First-principles data

Q: What does HSE06 give for tetragonal AgBiCu2F8 [I422]?
A: The magnitude of the largest Cu magnetic moment within atomic spheres is 0.81 μ_B.